Simulation summary

Ge-doped monoclinic ZrO2 (P21/c) with 6.25% of cation sites doped and uncompensated O vacancies on 1.56% of O sites, zero stress, one Zr30Ge2O63 special quasirandom structure (SQS) by hybrid DFT (HSE06) (remark: not checked against measurements) => calculated band gap (counting any defect levels) 3.64 eV
amorphous In-Ga-Zn oxide (In:Ga:Zn = 1:1:4), O atom (bonded to 5 Zn; to 4 Zn without the defect; 2.77 Å from the defect) at interstitial H (charge -1; as H on metal; nearest metals Zn at 1.6 Å, Zn at 2.0 Å, Zn at 2.5 Å, Zn at 2.7 Å and Zn at 3.1 Å) by DFT (r2SCAN) (remark: such values missed their lab check; a learned potential made the glass; usually not the lowest form at this charge) => NQCC C_Q for ¹⁷O 3.56 MHz, EFG tensor asymmetry 0.18
Ti,C-codoped wurtzite AlN with 4.17% of the cation sites occupied by Ti and 4.17% of the anion sites by C, zero stress, one Al46Ti2C2N46 special quasirandom structure (SQS) by hybrid DFT (HSE06) => vL along c at constant D 10.82 km/s
amorphous InGaZnO4, In atom (bonded to 5 O; 3.92 Å from the defect) at an O vacancy holding two H (charge 0; as two H on metals; the missing O was bonded to 2 In and 1 Ga; nearest metals In at 2.0 Å, Ga at 2.0 Å, In at 2.9 Å, Ga at 3.6 Å and Ga at 3.9 Å) by HSE06 on r2SCAN geometries (remark: such values missed their lab check, which had only other elements; a learned potential made the glass; includes a lasting rearrangement of the glass) => QCC C_Q for In-115 -155 MHz